{"formula": "diffusion of the interstitial N along the Σ3 (112)[1-10] symmetric tilt grain boundary in CsCl-type RuAl", "xc": "PBEsol", "remark": "not checked against measurements", "segregation energy relative to the same defect in bulk RuAl (negative = favourable) [eV]": -1.06}